DFT results

InGaSe$_{2}$Te [Cm], -0.75% isotropic strain within the (001) plane
functional: rVV10
remark: without LO-TO splitting
ω$_{max}$(Γ): 271 cm-1

MgPtTe [F-43m]
functional: PET-MAD-S 1.6 (machine-learned potential)
remark: without LO-TO splitting
ω$_{max}$(Γ): 216 cm-1